| Crystal | Symmetry | Case | Method | Remark | Substitution energy [eV] |
|---|---|---|---|---|---|
| Ru2B3 | P63/mmc | F substituting for B (6-fold site), 1 in 24 | PBEsol | - | 2.12 |
| trigonal AlAgS$_{2}$ | P3m1 | point defect Cr$_{Ag}$, site fraction 1/9 | HSE06 | doubtful: it includes the strain energy of another functional's geometry | -0.23 |
| tetragonal Hg$_{3}$SnSe$_{4}$ | I$\bar{4}$2m | point defect Li$_{Hg}$ (site 2 of 2), site fraction 1/12 | HSE06 | - | -1.67 |
| monoclinic GeSi$_{5}$C$_{5}$Sn | Pm | point defect P$_{Sn}$, site fraction 1/4 | PET-OMat-S (machine-learned potential) | - | -0.87 |
| tetragonal Cu$_{2}$UGe$_{2}$ | I4/mmm | point defect Hf$_{U}$, site fraction 1/5 | r2SCAN | doubtful: it includes the strain energy of another functional's geometry | 0.76 |
| In4Ga3As7 | Cm | Hg substituting for In (site 3 of 4), 1 in 12 | r2SCAN | doubtful | 1.41 |
| Ba2YMoO6 | Fm-3m | W substituting for Mo, 1 in 4 | PBEsol | - | -0.69 |
| monoclinic ordered CuBS$_{1.5}$Se$_{0.5}$ | C2 | point defect Hg$_{Cu}$, site fraction 1/8 | optPBE-vdW | doubtful: it includes the strain energy of another functional's geometry | 2.81 |